DFT results

Q: What does the study of adsorption in HSE06 (starting from r2SCAN+rVV10's structures) give for a cubic In3GaSb4(1 0 0) slab [P-43m]?
A: The HSE06 adsorption energy of O is 1.08 eV, the HSE06 adsorption energy of S is -0.04 eV and the E_ads(O) − E_ads(S) (HSE06) is 1.12 eV.

Task: estimate the the study of adsorption in HSE06 (starting from r2SCAN+rVV10's structures) result for a tetragonal AgZn2InTe4(1 0 2) slab [I-42m].
Answer: HSE06 adsorption energy of O 2.10 eV, HSE06 adsorption energy of S 0.74 eV and E_ads(O) − E_ads(S) (HSE06) 1.35 eV

Q: What does the study of adsorption in HSE06 (starting from r2SCAN's structures) give for a cubic MgTi3N4(1 0 0) slab [Pm-3m] (remark: on one of two sides that nearly tie)?
A: The HSE06 adsorption energy of O is -0.02 eV.

Task: estimate the the study of adsorption in HSE06 (starting from r2SCAN's structures) result for a monoclinic Ba2Sr4C9(0 0 1) slab [C2/m].
Answer: HSE06 adsorption energy of O -0.34 eV